Calculations on a neutral P<sub>i</sub> center in GaRbP (space group C2/m) (36-atom host supercell, chemical potentials taken from the elemental phases) with WC (remark: doubtful: it includes the strain energy of another functional's geometry) yield a defect formation energy of 1.30 eV.
Calculations on Ga<sub>2</sub>Pt<sub>4</sub>Sr (space group P4<sub>2</sub>/mnm) with r²SCAN yield a lattice constant a of 7.870 Å and a lattice constant c of 4.001 Å.
With DSH+SOC, we obtain for a Ge<sub>Si</sub> center (site 1 of 5) in Ti<sub>3</sub>Si<sub>5</sub>C<sub>8</sub> (space group R3m) (dopant: Ge, 20%) a theoretical widest gap near the Fermi level of 1.526 eV and a theoretical gap between filled and empty levels of 1.526 eV.
Calculations on a Ge<sub>Al</sub> center (site 2 of 2) in Al<sub>2</sub>Ga<sub>4</sub>BP<sub>7</sub> (space group R3m) (sublattice concentration 1/6) with EV93 (remark: doubtful: the moment doesn't fit the electron count, so bands are partly filled on this k-mesh) yield a net spin moment of the cell of 0.504 μB and a largest spin moment on one atom of 0.070 μB.
Calculations on an Y<sub>In</sub> center in L12 InPt<sub>3</sub> (dopant: Y, 12.5%) with GGA-PBEsol yield a density of states within about 0.4 eV of the Fermi level of 0.676 states/eV per atom.
With HSE, we obtain for a neutral C<sub>As</sub> center in InHf<sub>4</sub>C<sub>2</sub>As (space group P-6m2) (supercell size: 32 atoms) a density of states within about 0.4 eV of the Fermi level of 0.320 states/eV per atom.
Calculations on Ga4Se3S2 (space group C2/m) with GGA-PBEsol yield a density of states within about 0.4 eV of the Fermi level of 0.210 states/eV per atom.
Calculations on Zn<sub>2</sub>HgCd<sub>3</sub>S<sub>6</sub> (space group P3m1) with HSE yield a theoretical widest gap near the Fermi level of 1.827 eV and a theoretical gap between filled and empty levels of 1.827 eV.
With PBEsol+D3(BJ), we obtain for the (0001) surface plane of Te (tellurium) (space group P3<sub>1</sub>21) (4.0-Å-thick slab) (remark: doubtful: it includes the strain energy of another functional's geometry) a surface energy of 0.64 J/m2.
Calculations on the Ag<sub>4</sub>BaSb<sub>2</sub>(100) surface (space group P4<sub>2</sub>/mnm) (12.7-Å-thick slab) with HISS (remark: doubtful: it includes the strain energy of another functional's geometry) yield a surface energy of 0.58 J/m2.
Calculations on a neutral V<sub>Sn</sub> center in SnBa<sub>4</sub>P (space group P4/mmm) (supercell size: 24 atoms) with r2SCAN+SOC yield a density of states within about 0.4 eV of the Fermi level of 0.682 states/eV per atom.
With SevenNet-0 (machine-learned potential), we obtain for SnNiMn (space group F-43m) a bulk modulus of 84 GPa.
With r²SCAN, we obtain for NiCoIr<sub>2</sub> (space group I4/mmm) a density of states within about 0.4 eV of the Fermi level of 1.011 states/eV per atom, a spin polarisation near the Fermi level of 9.18 % and a largest spin moment on one atom of 2.156 μB.
Calculations on the Zn<sub>2</sub>MgF<sub>6</sub>(10-10) surface (space group P-31m) (17.7-Å-thick slab) with GGA-PBEsol yield an electron affinity of 3.40 eV.
Calculations on ZnCsI<sub>3</sub> (space group C2/m) with GGA-PBEsol yield a theoretical smallest direct gap of 3.003 eV.
Calculations on a Si<sub>Sb</sub> center in SrRbSb (space group P4/nmm) (sublattice concentration 1/8) with GGA-PBEsol yield a net spin moment of the cell of 0.999 μB and a largest spin moment on one atom of 0.179 μB.